First-principles data

LDA on r²SCAN+rVV10 geometries gives a free-standing (112) film of 8 cation layers cut from tetragonal (P42/nmc) Hf0.5Zr0.5O2 (indexed on a 3.6 × 3.6 × 5.2 Å cell, Hf and Zr in alternate planes, with 1 HF taken up on each face per 37 Å² cell) (remark: not checked against measurements) a total energy of the corresponding bulk phase relative to the bulk m-phase (P21/c) of 84.7 meV per cation.
r²SCAN on r²SCAN+rVV10 geometries gives a free-standing (110) film of 6 cation layers cut from tetragonal (P42/nmc) HfO2 (indexed on a 3.6 × 3.6 × 5.2 Å cell, with 2 H2O taken up on each face per 26 Å² cell) (remark: not checked against measurements) a total energy of the corresponding bulk phase relative to the bulk m-phase (P21/c) of 147.5 meV per cation.